formula & space group & system & functional & remark & result \\
\hline
zinc-blende InP & F-43m & Si on In's site, charge +1, no free-carrier scattering, 1e20 defects/cm³ & HSE06 (partly with r2SCAN force constants) + T-matrix and Boltzmann transport & the same calculation in r2SCAN missed its lab check on dopants that give free carriers; the defect's scattering is probably a little low & drop in κ_lat at room temperature 53 %; defect-induced thermal resistivity at room temperature 16 m K/kW \\
diamond cubic Si & Fd-3m & Ti on Si's site, neutral, 1e20 defects/cm³ & r2SCAN + T-matrix and Boltzmann transport & this method missed its lab check & drop in κ_lat at room temperature 54 %; defect-induced thermal resistivity at room temperature 7.1 m K/kW \\
bixbyite indium(III) oxide & - & Si substituting for In, In(S6) site, q = +1, without phonon-carrier scattering, n_def = 1e20 cm⁻³ & r2SCAN + T-matrix and Boltzmann transport & this method missed its lab check on dopants that give free carriers; the defect's scattering is probably a little low & drop in κ_lat at room temperature 8.2 %; defect-induced thermal resistivity at room temperature 6.6 m K/kW \\
zinc-blende gallium arsenide & - & Si substituting for As, defect charge -1, concentration 1e20 cm⁻³, carrier-phonon scattering not included & r2SCAN + T-matrix and Boltzmann transport & this method missed its lab check on dopants that give free carriers; the defect's scattering is probably a little low & drop in κ_lat at room temperature 15 %; defect-induced thermal resistivity at room temperature 4.1 m K/kW \\
BN & F-43m & O on N's site, charge +1, no free-carrier scattering, 1e20 defects/cm³ & r2SCAN + T-matrix and Boltzmann transport & this method missed its lab check on dopants that give free carriers; the defect's scattering is probably a little low & drop in κ_lat at room temperature 22 %; defect-induced thermal resistivity at room temperature 0.34 m K/kW \\
indium gallium zinc oxide (ZnInGaO4) & R3m & B substituting for Ga, ordered structural model, uncharged defects at 1 × 10²⁶ m⁻³, orientation-averaged & PBEsol (partly with r2SCAN force constants) + T-matrix and Boltzmann transport & the same calculation in r2SCAN missed its lab check; the real, disordered material conducts heat much less well; probably a little high, from the phonon mesh & drop in κ_lat at room temperature 17 %; defect-induced thermal resistivity at room temperature 8.6 m K/kW \\
beta-silicon carbide & - & Bi substituting for Si, defect charge +1, concentration 1e20 cm⁻³, carrier-phonon scattering not included & r2SCAN + T-matrix and Boltzmann transport & this method missed its lab check on dopants that give free carriers; the defect's scattering is probably a little low & drop in κ_lat at room temperature 66 %; defect-induced thermal resistivity at room temperature 3.9 m K/kW \\
zinc-blende gallium phosphide & F-43m & Mg substituting for Ga, defect charge -1, concentration 1e20 cm⁻³, carrier-phonon scattering not included & r2SCAN + T-matrix and Boltzmann transport & this method missed its lab check on dopants that give free carriers; the defect's scattering is probably a little low & drop in κ_lat at room temperature 43 %; defect-induced thermal resistivity at room temperature 7.1 m K/kW \\
rutile tin dioxide & - & Zn substituting for Sn, charge state -2, free-carrier scattering neglected, defect concentration 1 × 10²⁰ cm⁻³, directionally averaged & HSE06 (partly with r2SCAN force constants) + T-matrix and Boltzmann transport & the same calculation in r2SCAN missed its lab check on dopants that give free carriers; the defect's scattering is probably a little low; the change in the bonds probably reaches beyond the atoms calculated & drop in κ_lat at room temperature 16 %; defect-induced thermal resistivity at room temperature 4.1 m K/kW \\
cubic diamond (carbon) & - & substitutional As impurity, defect charge +1, concentration 1e20 cm⁻³, carrier-phonon scattering not included & r2SCAN + T-matrix and Boltzmann transport & this method missed its lab check on dopants that give free carriers & drop in κ_lat at room temperature 75 %; defect-induced thermal resistivity at room temperature 1.3 m K/kW \\
monoclinic hafnia & - & Ti substituting for Hf, defect charge q = 0, n_def = 1 × 10^20 cm^-3, orientation-averaged & PBEsol (partly with r2SCAN force constants) + T-matrix and Boltzmann transport & the same calculation in r2SCAN missed its lab check; the host's anharmonic force constants fit less well than usual & drop in κ_lat at room temperature 6.7 %; defect-induced thermal resistivity at room temperature 5.5 m K/kW \\
corundum (aluminum oxide) & - & Cl substituting for O, charge state +1, free-carrier scattering neglected, defect concentration 1 × 10²⁰ cm⁻³, directionally averaged & PBEsol (partly with r2SCAN force constants) + T-matrix and Boltzmann transport & the same calculation in r2SCAN missed its lab check on dopants that give free carriers; the defect's scattering is probably a little low & drop in κ_lat at room temperature 14 %; defect-induced thermal resistivity at room temperature 4.4 m K/kW \\
wurtzite GaN & P63mc & Zn on Ga's site, charge -1, no free-carrier scattering, 1e20 defects/cm³, averaged over directions & HSE06 (partly with r2SCAN force constants) + T-matrix and Boltzmann transport & the same calculation in r2SCAN missed its lab check on dopants that give free carriers; the defect's scattering is probably a little low & drop in κ_lat at room temperature 20 %; defect-induced thermal resistivity at room temperature 1.1 m K/kW \\
MgO & Fm-3m & C on O's site, charge -2, no free-carrier scattering, 1e20 defects/cm³ & PBEsol (partly with r2SCAN force constants) + T-matrix and Boltzmann transport & the same calculation in r2SCAN missed its lab check on dopants that give free carriers; the defect's scattering is probably a little low & drop in κ_lat at room temperature 16 %; defect-induced thermal resistivity at room temperature 3.6 m K/kW \\
wurtzite AlN & P63mc & As on Al's site, neutral, 1e20 defects/cm³, averaged over directions & PBEsol (partly with r2SCAN force constants) + T-matrix and Boltzmann transport & the same calculation in r2SCAN missed its lab check & drop in κ_lat at room temperature 66 %; defect-induced thermal resistivity at room temperature 6.2 m K/kW \\
zinc-blende boron phosphide & - & Ta substituting for B, neutral defect with 2 unpaired electrons, concentration 1 × 10²⁰ cm⁻³ & HSE06 (partly with r2SCAN force constants) + T-matrix and Boltzmann transport & the same calculation in r2SCAN missed its lab check; leaves out scattering by the defect's spin or reorientation; from a small supercell, whose images affect the defect strongly & drop in κ_lat at room temperature 79 %; defect-induced thermal resistivity at room temperature 7.2 m K/kW \\
wurtzite zinc oxide & P63mc & Li substituting for Zn, charge state -1, free-carrier scattering neglected, defect concentration 1 × 10²⁰ cm⁻³, directionally averaged & r2SCAN + T-matrix and Boltzmann transport & this method missed its lab check on dopants that give free carriers; the defect's scattering is probably a little low & drop in κ_lat at room temperature 18 %; defect-induced thermal resistivity at room temperature 4.7 m K/kW \\
β-Si3N4 & P63/m & Sb on Si's site, charge -1, Sb relaxed off the site, like an interstitial beside a vacancy, no free-carrier scattering, 1e20 defects/cm³, averaged over directions & r2SCAN + T-matrix and Boltzmann transport & this method missed its lab check on dopants that give free carriers; the defect's scattering is probably a little low; this method makes the pure crystal's conductivity far too high; a defect's relative effect may be much too large & drop in κ_lat at room temperature 69 % \\
beta-Ga2O3 & C2/m & vacancy on O's site, threefold (two tetrahedral Ga neighbors) O site, charge +2, no free-carrier scattering, 1e20 defects/cm³, averaged over directions & HSE06 (partly with r2SCAN force constants) + T-matrix and Boltzmann transport & the same calculation in r2SCAN missed its lab check on dopants that give free carriers; the defect's scattering is probably a little low; probably a little high, from the phonon mesh; a lower structure may have been missed; this charge state may not be the stable one & drop in κ_lat at room temperature 25 %; defect-induced thermal resistivity at room temperature 20 m K/kW \\
wurtzite beryllium oxide & - & B substituting for Be, charge state -1, off-center B, free-carrier scattering neglected, defect concentration 1×10²⁰ cm⁻³, directionally averaged & r2SCAN + T-matrix and Boltzmann transport & this method missed its lab check on dopants that give free carriers; the defect's scattering is probably a little low & drop in κ_lat at room temperature 62 %; defect-induced thermal resistivity at room temperature 4.6 m K/kW \\
zinc-blende aluminum phosphide & F-43m & Mg substituting for Al, defect charge -1, concentration 1e20 cm⁻³, carrier-phonon scattering not included & PBEsol (partly with r2SCAN force constants) + T-matrix and Boltzmann transport & the same calculation in r2SCAN missed its lab check on dopants that give free carriers; the defect's scattering is probably a little low & drop in κ_lat at room temperature 25 %; defect-induced thermal resistivity at room temperature 4.1 m K/kW \\
diamond-cubic germanium & Fd-3m & substitutional Ca impurity, defect charge -2, off-center Ca resembling an interstitial next to a vacancy, scattering by free carriers excluded, 1e20 defects per cm³ & PBEsol (partly with r2SCAN force constants) + T-matrix and Boltzmann transport & the same calculation in r2SCAN missed its lab check on dopants that give free carriers; from a small supercell, whose images affect the defect strongly; the host's gap nearly or wholly closes in this functional; rough, as an atom is too loosely held to be harmonic; sensitive to a small gap between the defect's levels & drop in κ_lat at room temperature 62 %; defect-induced thermal resistivity at room temperature 33 m K/kW \\
zinc-blende AlAs & F-43m & F on As's site, neutral, F relaxed off the site, like an interstitial beside a vacancy, 1e20 defects/cm³ & r2SCAN + T-matrix and Boltzmann transport & this method missed its lab check & drop in κ_lat at room temperature 70 %; defect-induced thermal resistivity at room temperature 23 m K/kW \\
monoclinic zirconium dioxide & - & O vacancy, 1×10²⁰ cm⁻³ of +2 charged defects on 4-coordinated O sites, excluding scattering by free electrons and holes, mean over crystal directions & r2SCAN + T-matrix and Boltzmann transport & this method missed its lab check on dopants that give free carriers; the defect's scattering is probably a little low; the host's anharmonic force constants fit less well than usual; a lower structure may have been missed; this charge state may not be the stable one & drop in κ_lat at room temperature 17 %; defect-induced thermal resistivity at room temperature 18 m K/kW \\